- a parallel bilayer of GaSe midway between AbbA BccB and AbbA CaaC stacking, at +2% biaxial strain, sites lettered from the bottom, anions in capitals: r²SCAN+rVV10 (remark: not checked against measurements) total energy relative to the AbbA BccB-stacked bilayer 15.60 meV per unit cell, interlayer gap Δz between the interfacial atomic planes 3.392 angstrom